First-principles data

compound & space group & system & functional & remark & result \\
\hline
cubic yttrium(III) oxide & - & F substituting for O, net spin 0 μB at charge +1 and 1 μB at charge 0 & DFT-r2SCAN & the host also self-traps holes; from an extrapolated curve; such barriers missed their lab check, and real ones can be far lower & Marcus capture barrier (hole capture at charge 0) 1.89 eV \\
hafnium zirconate & Pc, monoclinic & Ta substituting for Hf, net spin 2 μB at charge -1 and 1 μB at charge -2 & DFT-r2SCAN & one charge is never the lowest (negative U); the host also self-traps holes; from an extrapolated curve; such barriers missed their lab check, and real ones can be far lower & Marcus capture barrier (hole capture at charge -2) 1.54 eV \\
bixbyite indium sesquioxide & Ia-3, cubic & Te substituting for O, net spin 1 μB at charge +1 and 0 μB at charge 0 & DFT-HSE06 & one charge is never the lowest (negative U); the host also self-traps holes; such barriers missed their lab check, and real ones can be far lower & Marcus capture barrier (hole capture at charge 0) 0.31 eV \\
monoclinic HfO2 & P21/c & Ca on Hf's site next to interstitial H, net spin 1 μB at charge -2 and 0 μB at charge -3, in a metastable form at charge -2 & DFT-r2SCAN & one charge is never the lowest (negative U); the pair isn't bound at some charges; the host also self-traps holes; such barriers missed their lab check, and real ones can be far lower & Marcus capture barrier (hole capture at charge -3) 0.03 eV \\
low quartz (silicon dioxide) & - & vacancy on the Si sublattice, net spin 0 μB at charge 0 and 1 μB at charge -1, in a metastable form at charge 0 & DFT-r2SCAN & may be a broken-symmetry spin state; one charge is never the lowest (negative U); the carrier changes its orbital on the way; such barriers missed their lab check, and real ones can be far lower & Marcus capture barrier (hole capture at charge -1) 0.19 eV \\
MgO & Fm-3m & Rh on Mg's site, net spin 1 μB at charge +2 and 0 μB at charge +1 & HISS & the carrier changes its orbital on the way; such barriers missed their lab check, and real ones can be far lower & Marcus capture barrier (hole capture at charge +1) 0.00 eV \\
A-lanthanum(III) oxide & - & N substituting for O, net spin 0 μB at charge +7 and 1 μB at charge +6, in a metastable form at charge +6 & DD-r2SCAN & it has rearranged away from the named sites; one charge is never the lowest (negative U); an unsure charge correction; such barriers missed their lab check, and real ones can be far lower & Marcus capture barrier (electron capture at charge +7) 0.11 eV \\
β-trisilicon tetranitride & - & complex of a vacancy on the N sublattice and the H interstitial, on the N site with 3 Si neighbours at a mean 1.73 Å, net spin 0 μB at charge +2 and 1 μB at charge +1 & DD-r2SCAN & one charge is never the lowest (negative U); other motions may carry the capture; such barriers missed their lab check, and real ones can be far lower & Marcus capture barrier (electron capture at charge +2) 1.32 eV \\
4H-carborundum & P63mc, hexagonal & complex of F substituting for C and a vacancy on the C sublattice, on the quasi-cubic site of C and the quasi-cubic site of C, net spin 1 μB at charge +2 and 0 μB at charge +1, in a metastable form at charge +1 & HISS & such barriers missed their lab check, and real ones can be far lower & Marcus capture barrier (electron capture at charge +2) 0.91 eV; classical capture barrier from the configuration-coordinate curves (hole capture at charge +1) 1.19 eV; Marcus capture barrier (hole capture at charge +1) 0.52 eV \\
rutile titania & P42/mnm, tetragonal & Ru substituting for Ti, net spin 3 μB at charge +1 and 2 μB at charge 0, in a metastable form at charge +1 & HISS & depends on the cell's size; such barriers missed their lab check, and real ones can be far lower & Marcus capture barrier (electron capture at charge +1) 0.56 eV \\
c-elemental silicon & - & complex of a substitutional Te impurity and the O interstitial, net spin 0 μB at charge +2 and 1 μB at charge +1 & HISS & such barriers missed their lab check, and real ones can be far lower & Marcus capture barrier (electron capture at charge +2) 0.78 eV \\
beta-Ga2O3 & C2/m & Ca on Ga's site next to a vacancy of Ga, on the Ga site with 4 O neighbours at a mean 1.84 Å and the Ga site with 6 O neighbours at a mean 2.00 Å, net spin 2 μB at charge 0 and 1 μB at charge -1 & HISS & the same atoms are lower as another defect; the host also self-traps holes; such barriers missed their lab check, and real ones can be far lower & Marcus capture barrier (hole capture at charge -1) 0.16 eV \\
zinc-blende indium(III) phosphide & - & Ru substituting for In, net spin 0 μB at charge +1 and 1 μB at charge 0 & DD-r2SCAN & such barriers missed their lab check, and real ones can be far lower & Marcus capture barrier (electron capture at charge +1) 0.24 eV; classical capture barrier from the configuration-coordinate curves (hole capture at charge 0) 0.79 eV; Marcus capture barrier (hole capture at charge 0) 0.62 eV \\
wurtzite gallium(III) nitride & P63mc, hexagonal & complex of As substituting for N and a vacancy on the N sublattice, net spin 0 μB at charge +1 and 1 μB at charge 0, in a metastable form at charge +1 & HISS & such barriers missed their lab check, and real ones can be far lower & Marcus capture barrier (electron capture at charge +1) 0.00 eV; classical capture barrier from the configuration-coordinate curves (hole capture at charge 0) 1.93 eV; Marcus capture barrier (hole capture at charge 0) 1.52 eV \\
w-aluminium nitride & - & As substituting for Al, net spin 1 μB at charge +1 and 0 μB at charge 0 & HISS & one charge is never the lowest (negative U); one vibration describes it poorly; other motions may carry the capture; such barriers missed their lab check, and real ones can be far lower & Marcus capture barrier (electron capture at charge +1) 0.45 eV \\
θ-aluminium oxide & - & vacancy on the O sublattice, on the O site with 3 Al neighbours at a mean 1.79 Å, net spin 0 μB at charge 0 and 1 μB at charge -1 & DFT-r2SCAN & one charge would lose its carrier to a band; from an extrapolated curve; such barriers missed their lab check, and real ones can be far lower & Marcus capture barrier (electron capture at charge 0) 0.32 eV \\
cubic calcium difluoride & Fm-3m, cubic & O substituting for F, net spin 0 μB at charge +1 and 1 μB at charge 0 & DFT-HSE06 & a lower electronic state was found; one vibration describes it poorly; such barriers missed their lab check, and real ones can be far lower & Marcus capture barrier (electron capture at charge +1) 0.43 eV; classical capture barrier from the configuration-coordinate curves (hole capture at charge 0) 0.30 eV; Marcus capture barrier (hole capture at charge 0) 0.30 eV \\
zinc-blende gallium(III) arsenide & F-43m, cubic & complex of Be substituting for Ga and a vacancy on the Ga sublattice, net spin 3 μB at charge -1 and 2 μB at charge -2, in a metastable form at charge -1 & DFT-HSE06 & the spin is unsure; the pair isn't bound at some charges; such barriers missed their lab check, and real ones can be far lower & Marcus capture barrier (electron capture at charge -1) 0.97 eV; Marcus capture barrier (hole capture at charge -2) 0.05 eV \\
zinc-blende aluminium arsenide & - & vacancy on the Al sublattice, net spin 2 μB at charge -1 and 1 μB at charge -2 & DD-r2SCAN & the spin is unsure; the carrier changes its orbital on the way; such barriers missed their lab check, and real ones can be far lower & Marcus capture barrier (electron capture at charge -1) 0.67 eV; Marcus capture barrier (hole capture at charge -2) 0.66 eV \\